With PBE, we obtain for trigonal W3MoSe5Te3 [P3m1] (-1.5% (0001) biaxial strain, out-of-plane dimension fixed) a calculated band gap of 0.3 eV.
Calculations on tetragonal CuGaI4 [I-4] (+0.75% biaxial strain parallel to (001)) with PBEsol yield a directionally averaged hole effective mass (harmonic mean) of 0.755 m_e, an energy relative to the unstrained structure of 0.063 meV atom⁻¹ and an average in-plane normal stress (+ tensile, − compressive) of 0.059 GPa.
With SevenNet-l3i5 (machine-learned potential), we obtain for CuNiP [P-62m] (remark: doubtful: it relaxed to a cell whose proportions differ from the given one's by over 8%) an elastic stiffness coefficient c11 of 146.2 GPa, an elastic stiffness coefficient c12 of 240.3 GPa, an elastic stiffness coefficient c13 of 147.9 GPa, an elastic stiffness coefficient c33 of 143.2 GPa and an elastic stiffness coefficient c44 of 22.02 GPa.
Calculations on a two-dimensional crystal of Sb2S3 (antimony sulfide) (in-plane strain: -0.5%, biaxial) with PBEsol+D3 (remark: without LO-TO splitting) yield a highest Γ-point phonon frequency of 299 cm^-1.
Calculations on Sc3AlN4 [C2/m] (-0.8% biaxial strain in the (001) plane) with LDA (remark: doubtful: the gap is so narrow that the bands may be crossed or inverted) yield a calculated band gap of 0.1 eV.
With PBE, we obtain for AgBF4 [Cmcm] a min. optical phonon freq. at Γ (imag. as negative) of 22.64 cm^-1, a ⟨ε∞⟩ of 2.096 and a direction-averaged n(0) of 1.448.
With PBEsol, we obtain for SnSi3O8 [P2/m] (-0.8% biaxial strain in the (001) plane) a volume per atom of 9 Å³/atom.
Calculations on cubic SrSnO3 [Pm-3m] with PBEsol yield an electron effective mass m* of 0.20 m_e.
With PET-OMat-S (machine-learned potential), we obtain for trigonal HfTiVN3 [P3m1] a formation energy from the elements of -1.5 eV/atom.
With PBEsol, we obtain for trigonal Ti2N (dititanium nitride) [P-3m1] (at the lattice parameters of Ti2O) a density of states N(E) averaged over approximately EF ± 0.2 eV of 1.060 states/eV per atom, a mean Fermi velocity ⟨vF⟩ of 2.130 10⁵ m/s, an isotropically averaged Drude plasma energy of 3.997 eV, an ωp (basal plane) of 3.850 eV, an ωp ∥ c of 4.275 eV and a ρ × λ (directional average) of 7.621 10⁻¹⁶ Ω m².
With rSCAN, we obtain for a sheet of CdHgBr4 an E_vac − E_CBM of 4.5 eV.
Calculations on D022 VNi3 [I4/mmm] (uniaxially strained by -0.5% along [001]) with LDA yield a density of states N(E) averaged over approximately EF ± 0.2 eV of 0.655 states/eV per atom and a mean Fermi velocity ⟨vF⟩ of 2.750 10⁵ m/s.
With SCAN, we obtain for tetragonal Ti2PN [P4/mmm] a calculated band gap of 0.0 eV.
With PBE, we obtain for MgZnGa4O8 [F-43m] (-2.4% biaxial strain in the (110) plane) an electron effective mass m* of 0.26 m_e.
Calculations on monoclinic PbGeSb2TeSe4 [Cm] with PET-OMat-S (machine-learned potential) (remark: without LO-TO splitting) yield a highest Γ-point phonon frequency of 202 cm^-1.
Calculations on orthorhombic ordered In0.5Ga0.5Te [I222] (+2% biaxial strain parallel to (010)) with r2SCAN+SOC yield a volume per atom of 32 Å³/atom.